Computed values

Formula  System  Method  Remark  d(Cl–Si) [Å]  Vertical offset Δz from the highest non-H atom of the pre-adsorption surface [Å]
bare (100)-oriented copper surface  Cl atom (in ClH2Si; bonded to Si) of the adsorbed product of the step SiH2Cl2 → SiH2Cl* + Cl*, coverage 0.99 per nm²  r²SCAN+rVV10  the product may have lower forms  2.07  3.5